With r²SCAN+U, we obtain for SrMnO2Br (Cmcm) a maximum spin moment within an atomic sphere of 3.22 Bohr magnetons.